Computed values

* m-Hf0.5Zr0.5O2 (111) slab in vacuum (P21/c, 5 cation layers), alternating planes of hafnium and zirconium, uptake of 4 H2O per 49 Å² cell on each face: r2SCAN+rVV10 (remark: not checked against measurements) energy relative to the bulk monoclinic (P21/c) phase and free H2O at 0 K -49.1 meV per cation
* free-standing HfO2 slab (parent phase: polar orthorhombic Pca21, orientation: (100), cation layers: 4), polar c axis, coverage of 2 H2O per 25 Å² on each face: one-shot HSE06 on r2SCAN+rVV10 orbitals and geometries (remark: not checked against measurements) energy relative to the bulk monoclinic (P21/c) phase and free H2O at 0 K 87.1 meV per cation, energy of the crystal that it was cut from relative to the bulk monoclinic (P21/c) phase 71.9 meV per cation
* substrate-free ZrO2 film 8 cation layers thick, cut parallel to the (112) plane of the tetragonal P42/nmc crystal, hkl in the 3.6 × 3.6 × 5.2 Å cell setting, 4 H2O/37 Å² adsorbed on each face: LDA on r2SCAN+rVV10 geometries (remark: not checked against measurements; it may have no barrier to the lower form; only metastable) energy relative to the bulk monoclinic (P21/c) phase and free H2O at 0 K -258.7 meV per cation